Simulation summary

Ta3Cr3N (space group #227); r²SCAN+rVV10; enthalpy of formation -0.4 eV atom⁻¹
Ga4Te5S (space group Pmm2); r²SCAN+rVV10; enthalpy of formation -0.4 eV atom⁻¹
ordered ZnSiSb1.5P0.5 (space group #5); DFT-r2SCAN; enthalpy of formation -0.1 eV atom⁻¹
Cu2GaBO4 (space group #82); DFT-r2SCAN; enthalpy of formation -1.5 eV atom⁻¹
NaZr5Te10 (space group P-1); r²SCAN+rVV10; enthalpy of formation -1.1 eV atom⁻¹
Mg3NiGa3 (space group #189); DFT-r2SCAN; enthalpy of formation -0.1 eV atom⁻¹
Ge3P4 (space group #215); DFT-r2SCAN; enthalpy of formation 0.0 eV atom⁻¹
UZr2N3 (space group #164); DFT-r2SCAN; enthalpy of formation -1.8 eV atom⁻¹
Bi15Zr16AsO56 (space group #166); DFT-r2SCAN; enthalpy of formation -2.5 eV atom⁻¹
ScW24Mo7 (space group #225); DFT-r2SCAN; enthalpy of formation 0.0 eV atom⁻¹
Sc5Hf5Ge6 (space group #38); DFT-r2SCAN; enthalpy of formation -0.8 eV atom⁻¹
Pb3Bi2Po2S4 (space group R-3m); r²SCAN+rVV10; enthalpy of formation -0.5 eV atom⁻¹
Sc3RhZn2 (space group #65); DFT-r2SCAN; enthalpy of formation -0.6 eV atom⁻¹
Ti12Ga3Ge (space group #187); DFT-r2SCAN; enthalpy of formation -0.4 eV atom⁻¹
Zn2SiO4 (zinc silicate) (space group #148); DFT-HSE06; enthalpy of formation -2.2 eV atom⁻¹ [lab value: formation enthalpy -1636.8 kJ/mol (phenakite type)]
AgZnGaS3 (space group #122); DFT-r2SCAN; enthalpy of formation -0.7 eV atom⁻¹